Calculated properties

According to rev-vdW-DF2, BaAlSi (space group P-6m2) has a density of electronic states g(E) within roughly 0.4 eV on either side of the Fermi level of 0.531 states/eV per atom. According to vdW-DF-cx, CoNiB (space group Fmmm) has a density of electronic states g(E) within roughly 0.4 eV on either side of the Fermi level of 0.999 states/eV per atom, a spin polarization around the Fermi energy of -19.17 % and a maximum local spin moment of 0.637 μ_B.